Computed values

| compound | space group | case | theory | remark | result |
|---|---|---|---|---|---|
| RuPt7 | Fm-3m | - | DFT (PBEsol) | - | density of states within about 0.2 eV of the Fermi level 1.606 states/eV per atom; shear modulus (Hill average) 91.26 GPa; Young's modulus (Hill average) 248.2 GPa; elastic constant C11 389.2 GPa; elastic constant C12 247.3 GPa; elastic constant C44 108.0 GPa |
| La3FeBi | R3m | under biaxial strain of -1% in the (0001) plane | HSE12s+SOC | - | density of states within about 0.2 eV of the Fermi level 0.677 states/eV per atom; energy relative to the unstrained cell 1.885 meV/atom; mean in-plane stress, positive in tension -1.139 GPa |
| fluorite-type CoSi2 | Fm-3m | (110) plane strained biaxially by +3%, remaining dimensions unchanged | hybrid DFT (HSE06) | - | density of states within about 0.2 eV of the Fermi level 0.282 states/eV per atom; mean Fermi velocity 9.143 10⁵ m/s |
| CdPbPAs | R3m | at the lattice parameters of CdSnPAs | DFT (PBEsol) | - | density of states within about 0.2 eV of the Fermi level 0.142 states/eV per atom |
| SrIrCoSi2 | I-4m2 | - | DFT (r2SCAN) | - | density of states within about 0.2 eV of the Fermi level 0.285 states/eV per atom; Drude plasma energy (mean over directions) 3.890 eV; Drude plasma energy (in the basal plane) 3.426 eV; Drude plasma energy (along c) 4.682 eV; resistivity times mean free path, ρλ (mean over directions) 20.38 10⁻¹⁶ Ω m²; resistivity times mean free path, ρλ (in the basal plane) 23.71 10⁻¹⁶ Ω m² |
| TiCu2Zn | F-43m | - | WC | - | density of states within about 0.2 eV of the Fermi level 0.426 states/eV per atom; mean Fermi velocity 3.863 10⁵ m/s |
| TaAu | Cmme | at 20 GPa | r2SCAN+SOC | - | density of states within about 0.2 eV of the Fermi level 0.629 states/eV per atom; mean Fermi velocity 5.178 10⁵ m/s |
| Ca2Cu2PAs | P-6m2 | uniaxially strained by +1.6% along [1-100], zero transverse strain | DFT (PBEsol) | - | density of states within about 0.2 eV of the Fermi level 0.152 states/eV per atom; energy relative to the unstrained cell 2.714 meV/atom; uniaxial stress, positive in tension 2.878 GPa |
| NbWAlCu | Pmm2 | - | BEEF-vdW | - | density of states within about 0.2 eV of the Fermi level 0.703 states/eV per atom; mean Fermi velocity 3.018 10⁵ m/s |
| In2GeS | R-3m | - | hybrid DFT (HSE06) | - | density of states within about 0.2 eV of the Fermi level 0.346 states/eV per atom; mean Fermi velocity 9.281 10⁵ m/s |
| LaRhP | P63/mmc | - | DFT (PBEsol) | doubtful: the average over energy may be far from the value at the Fermi level itself, and can even change the other way | density of states within about 0.2 eV of the Fermi level 0.871 states/eV per atom |
| WO2 | Fm-3m | (001) plane strained biaxially by +1%, remaining dimensions unchanged | MS-B86bl | - | density of states within about 0.2 eV of the Fermi level 1.558 states/eV per atom; mean Fermi velocity 1.904 10⁵ m/s; energy relative to the unstrained cell 3.552 meV/atom; mean in-plane stress, positive in tension 6.107 GPa |